SiON wet-etch step in which HF and H3O⁺ jointly cleave the Si-O bond of the model cluster SiF3-OSi(NH2)3 in water, 3 further explicit waters, etchant at 1 mol/L, its parts already together, associative path by ωB97M-V/C-PCM//B3LYP-D4 (remark: this method missed its lab check) → Gibbs free energy of the reactant complex relative to the separated reactants at 25 °C -30.8 kJ/mol, relative Gibbs energy of TS1 (Si-F bond forming and H transfer, 25 °C, separated reactants taken as zero) -14.3 kJ/mol, Gibbs free energy at 25 °C of adduct intermediate Int1 referenced to the infinitely separated reactants -66.4 kJ/mol, ΔG of TS2 vs. separated reactants (Si–O formation, 25 °C) -44.4 kJ/mol, G(INT2, adduct) − G(separated reactants) at 25 °C -75.3 kJ/mol, Gibbs energy of the third reaction intermediate (adduct) minus the summed Gibbs energies of the individual reactants at 25 °C -37.8 kJ/mol